First-principles data

BaCrS2 [P4/nmm] by r2SCANh -> calculated band gap 0.77 eV